3.7 HCl nm⁻² on initially bare 4H-SiC(11-20), reaction HCl(g) → HCl(surface, split or whole), 1.07 nm² slab cell | r2SCAN+rVV10 (remark: this method missed its lab check on metals) | ΔEr averaged over coverage from 0 to this value: -3.59 eV | average reaction energy from 0.9 per nm² to this coverage: -3.63 eV